1. barite (barium sulfate), (001) face, 10.7 Å slab: DFT-HSE06 electron affinity (EA) 1.0 eV
2. ReOF2, Bi substitutional on Re (BiRe) in a sheet, substitution level 1/8: optB88-vdW electron affinity (EA) 6.8 eV
3. monoclinic LaRb3Cl6 in C2/m, no. 12, (010) face, 8.0 Å slab: AM05 electron affinity (EA) 1.5 eV
4. orthorhombic SnCdPbTe3 in Imm2, no. 44, (010) face, 6.3 Å slab: DFT-r2SCAN electron affinity (EA) 3.9 eV
5. In2PbF4 in I4/mmm, sheet, 1 layer: r2SCAN+rVV10 electron affinity (EA) 2.6 eV
6. monoclinic MoWSSe3 in P2_1/m, no. 11, sheet, 1 ML: DFT (LDA) (remark: doubtful) electron affinity (EA) 4.1 eV
7. RbNbCl6 in R-3, (11-20) surface, 9.4 Å film: DFT-HSE06 electron affinity (EA) 4.9 eV
8. orthorhombic HPbOI in Pnma, no. 62, (010) face, 10.4 Å slab: r2SCAN+rVV10 electron affinity (EA) 2.4 eV
9. tetragonal VRb2F2Br4 in I4/mmm, no. 139, (101) face, 11.6 Å slab: DFT-PBEsol electron affinity (EA) 5.2 eV
10. tetragonal NiRuTi2Sb2 in I-42d, no. 122, (110) face, 10.6 Å slab: HISS electron affinity (EA) 3.8 eV
11. monoclinic In2BiSb3Te9 in Cm, no. 8, sheet, 1 ML: r2SCAN+D3(BJ)-ATM electron affinity (EA) 4.7 eV
12. rhombohedral barium zirconate in R-3c, no. 167, (10-10) face, 3.4 Å slab: DFT-HSE06 electron affinity (EA) 1.5 eV
13. wurtzite indium bismuthide, (11-20) face, 7.1 Å slab: DFT-HSE06 electron affinity (EA) 3.9 eV
14. orthorhombic zinc orthostannate in Cmmm, no. 65, (110) face, 9.6 Å slab: SCAN+rVV10 electron affinity (EA) 4.7 eV; vs measured: Zn2SnO4 (Fd-3m): electron affinity 4.1 eV
15. monoclinic PtZrSe4 in C2/m, no. 12, sheet, 1 ML: EV93 electron affinity (EA) 4.2 eV
16. TiHf2Mg3N6, (100) film, thickness t ≈ 13 Å (ordered-cell indices), Ca substitution at the outermost Mg sites: DFT-PBEsol electron affinity (EA) 2.1 eV